First-principles data

r2SCAN meta-GGA predicts that Hf2SbN2 [P-3m1] (wavelength: 633, thickness: 10) has a plasma energy (minimum over polarisation directions) of 1.16 eV, a reflectivity R(λ = 633 nm) of 38 %, a −Re(ε)/Im(ε) at a wavelength of 633 nm of 0.00, a CIE 1976 lightness (L*) of 63, a redness (a*) of 6 and a b* of 3. r2SCAN meta-GGA predicts that CaHg2 [P6/mmm] has a plasma energy (minimum over polarisation directions) of 4.79 eV, a total solar absorptance of a smooth, flat surface of 33 %, a −Re(ε)/Im(ε) at a wavelength of 555 nm of 0.81, a reflectivity R(λ = 555 nm) of 75 %, a daylight transmittance at a film thickness of 10 nm of 32 % and a difference in reflectivity between polarization directions at a wavelength of 555 nm of 5 points. DFT (PBEsol) gives LiGa2Al2 [I4/mmm] (wavelength: 250, thickness: 10) a plasma energy (minimum over polarisation directions) of 3.31 eV, an intermediate-to-maximum principal plasma frequency ratio of 1, a reflectivity R(λ = 250 nm) of 78 %, a −Re(ε)/Im(ε) at a wavelength of 250 nm of 2.28, a CIE 1976 lightness (L*) of 85 and a redness (a*) of -4. r2SCAN+rVV10 predicts that Zn3F7 [I-4m2] has a plasma energy (minimum over polarisation directions) of 0.36 eV. r2SCAN meta-GGA gives BaSb2Po5 [P4/mmm] a plasma energy (minimum over polarisation directions) of 7.48 eV, a total solar absorptance of a smooth, flat surface of 8 %, a −Re(ε)/Im(ε) at a wavelength of 633 nm of 6.80, a reflectivity R(λ = 633 nm) of 94 %, a daylight transmittance at a film thickness of 10 nm of 51 % and a difference in reflectivity between polarization directions at a wavelength of 633 nm of 3 points. r2SCAN meta-GGA gives Sc2SeI2 [P-3m1] (wavelength: 633, thickness: 10) a plasma energy (minimum over polarisation directions) of 0.19 eV, a reflectivity R(λ = 633 nm) of 29 %, a −Re(ε)/Im(ε) at a wavelength of 633 nm of 0.00, a CIE 1976 lightness (L*) of 59, a redness (a*) of -13 and a b* of 34. r2SCAN+rVV10 gives RbScBrCl2 [Cmcm] a plasma energy (minimum over polarisation directions) of 0.68 eV, a total solar absorptance of a smooth, flat surface of 78 %, a −Re(ε)/Im(ε) at a wavelength of 633 nm of 0.00 and a reflectivity R(λ = 633 nm) of 13 %. DFT (PBEsol) gives ZrPtP [Pnma] (wavelength: 633, thickness: 10) a plasma energy (minimum over polarisation directions) of 2.59 eV, an intermediate-to-maximum principal plasma frequency ratio of 0.94, a reflectivity R(λ = 633 nm) of 50 %, a −Re(ε)/Im(ε) at a wavelength of 633 nm of 0.00, a CIE 1976 lightness (L*) of 76 and a redness (a*) of -1. DFT (PBEsol) gives Ca2ZnAl3 [R-3m] (wavelength: 633, thickness: 10) a plasma energy (minimum over polarisation directions) of 5.62 eV, an intermediate-to-maximum principal plasma frequency ratio of 1, a reflectivity R(λ = 633 nm) of 56 %, a −Re(ε)/Im(ε) at a wavelength of 633 nm of 0.21, a CIE 1976 lightness (L*) of 83 and a redness (a*) of -4. r2SCAN meta-GGA gives K2Pd2In [P4/nmm] (wavelength: 633, thickness: 10) a plasma energy (minimum over polarisation directions) of 1.62 eV, an intermediate-to-maximum principal plasma frequency ratio of 1, an optical transmission window width above the lowest-energy plasmon of 0.00 eV, a reflectivity R(λ = 633 nm) of 61 %, a −Re(ε)/Im(ε) at a wavelength of 633 nm of 1.25 and a CIE 1976 lightness (L*) of 76. DFT (PBEsol) predicts that MgHf3S6 [C2/m] (wavelength: 633, thickness: 10) has a plasma energy (minimum over polarisation directions) of 1.90 eV, an intermediate-to-maximum principal plasma frequency ratio of 0.99, an optical transmission window width above the lowest-energy plasmon of 0.67 eV, a reflectivity R(λ = 633 nm) of 19 %, a −Re(ε)/Im(ε) at a wavelength of 633 nm of 0.00 and a CIE 1976 lightness (L*) of 61. r2SCAN meta-GGA gives Ta3WS8 [P63/mmc] a plasma energy (minimum over polarisation directions) of 0.50 eV, a total solar absorptance of a smooth, flat surface of 70 %, a −Re(ε)/Im(ε) at a wavelength of 633 nm of 0.00, a reflectivity R(λ = 633 nm) of 22 %, a daylight transmittance at a film thickness of 10 nm of 73 % and a difference in reflectivity between polarization directions at a wavelength of 633 nm of 9 points.